formula; symmetry; system; theory; average volume per atom [Å³/atom]
Al3In5N8; C2/m; +0.5% biaxial strain in the (010) plane; SevenNet-l3i5 (machine-learned potential); 11.5